## reduced-density amorphous InGaZnO<sub>4</sub> (ρ = 5.24 g cm⁻³), O atom (bonded to 1 In, 1 Ga and 1 Zn; 3.37 Å from the defect) at an O vacancy (charge +2; the missing O was bonded to 2 Ga and 1 Zn; nearest metals Zn at 1.7 Å, Ga at 2.6 Å, Ga at 2.8 Å, Ga at 3.6 Å and Ga at 3.7 Å)
r²SCAN results
remark: such values missed their lab check; a learned potential made the glass; includes a lasting rearrangement of the glass
C_Q(¹⁷O): 5.03 MHz
asymmetry parameter η of the electric field gradient tensor: 0.29